DFT results

HSE06 predicts that Sc3InSe6 in No. 146 has a density of 4.882 g/cm³, a mean distance to the nearest neighbour of 2.681 Å, a lattice constant a of 6.803 Å, a lattice constant c of 18.42 Å and a mean distance from Se to its 4 nearest neighbours of 2.722 Å.
r2SCAN predicts that VMoGe4 in No. 65 (1 + 1 superlattice) has a density of states within about 0.4 eV of the Fermi level of 0.368 states/eV per atom.